First-principles data

Gd on Si's site in 4H-SiC (P63mc) (on the 2a site with 4 C neighbours at a mean 1.88 Å) was studied in DD-RSH-CAM (remark: this method missed its lab check), where its maximum stable charge state equals 1 e and its lowest charge state that is stable equals -1 e.

Within rev-vdW-DF2, SiOCH(CH2N(CH3)2)(CH3) at the Si-terminated NiSi2 (111) surface is found to have a Bader charge on the adsorbate (net) of -0.40 e, a Δφ on adsorption at 1.15 nm² per adsorbate of -1.40 eV and a maximum harmonic vibrational wavenumber of the adsorbate of 3032 1/cm.

Within ωB97M(2)//PBE0-D3(BJ), the gas-phase reaction SiH2(NEt2)2 → SiH3(NEt2) + EtN=CHMe (remark: not checked against measurements) is found to have a ΔH‡ (298 K), one step of 299.2 kJ mol⁻¹.

Within CCSD(T)//ωB97X-D3(BJ), the gas-phase dissociative ionization e⁻ + GaMeF2 → GaF2 + CH3⁺ + 2 e⁻ (remark: not checked against measurements) is found to have a thermochemical reaction threshold ΔE(0 K) of 13.18 eV.

Within ωB97M(2)//PBE0-D3(BJ), the gas-phase reaction AlH3(NMe3) + HF → AlH2F(NMe3) + H2 is found to have a reaction enthalpy change, ΔH_rxn (298 K) of -181.1 kJ mol⁻¹.

Al-terminated D022 Al3Ta(001) with a flat, clean surface (minimal surface repeat unit) was studied in LAK + Boltzmann transport (remark: the same calculation in r2SCAN missed its lab check on pure metals), where its fraction of drift momentum lost in surface scattering, 1 - p (0 if specular) equals 0.017, its one surface's contribution to (ρ − ρ0)d in a thick film equals 1.63 μΩ cm nm, its complement of the specularity parameter, 1 - p, before structural relaxation (0 for specular scattering) equals 0.014 and its Δρ·d per surface, thick-film limit, p = 0 equals 96.72 μΩ cm nm.

The H_i-As_Si associate in low quartz (SiO2) (charge +1, spin 1/2, about C1 symmetry, nucleus: H with 1 O at 0.99 Å, part of the defect, 2.73 Å from the atom with the most spin) was studied in hybrid DFT (HSE06) (remark: this charge is never the stable one), where its smallest-magnitude principal value of the ¹H hyperfine tensor equals 3.65 MHz, its median-magnitude eigenvalue of A(¹H) equals -8.16 MHz and its ¹H A-tensor principal component of greatest magnitude equals 27.1 MHz.

Within DFT (r2SCAN), N on O's site in amorphous In-Zn oxide (In:Zn = 1:1) (at an O site originally bonded to Zn at 1.93 Å, Zn at 1.95 Å, In at 2.05 Å, Zn at 2.18 Å, Fermi level at the conduction band minimum, against ½N2 and ½O2) (remark: a learned potential made the glass; not checked against measurements, and a related check on crystals missed; a single hole may be bound too weakly; one site in one model) is found to have a formation energy of the defect in the 0 charge state of 4.63 eV.